First-principles data

According to DFT (PBEsol), V2CrTa3C6 (C2/m, #12) (biaxially strained by +1.6% in the (100) plane) has a calculated band gap of 0.00 eV. According to r2SCAN meta-GGA, trinickel silicide (Pm-3m, #221) (lattice fixed to that of Ni3Ge) has a mean Fermi velocity of 1.708 10⁵ m/s, a shear modulus (Hill average) of 96.19 GPa, a Young's modulus (Hill average) of 244.2 GPa, an elastic constant C11 of 273.7 GPa, an elastic constant C12 of 127.8 GPa and an elastic constant C44 of 115.7 GPa. Measurements on unstrained Ni3Si (Pm-3m) find a Young's modulus of 139.3 GPa. At the r2SCAN+rVV10 level, nickel phosphorus triselenide (R3, #146) (biaxially strained by -1.5% in the (0001) plane) shows a hole mass (harmonic mean over directions) of 1.093 m_e, a largest spin moment on one atom of 1.273 μB, an energy relative to the unstrained cell of 5.170 meV/atom and a mean in-plane stress, positive in tension of -2.557 GPa. At the PET-OMat-S (machine-learned potential) level, L12 NiAu3 (Pm-3m) shows a shear modulus (Hill average) of 25.17 GPa, a Young's modulus (Hill average) of 71.43 GPa, an elastic constant C11 of 165.6 GPa, an elastic constant C12 of 138.0 GPa, an elastic constant C44 of 37.59 GPa and a Poisson's ratio (Hill average) of 0.419.